zincblende GaAs, nitrogen–selenium defect pair (NAs–SeAs), q = 0, S = 1/2, approximate Cs symmetry
functional: HSE06
remark: this charge is never the stable one; the cell is far too small for this state
net spin on all the As atoms: 0.37 electrons
net spin on all the Ga atoms: 0.55 electrons
net spin on all the N atoms: 0.07 electrons
net spin on all the Se atoms: 0.02 electrons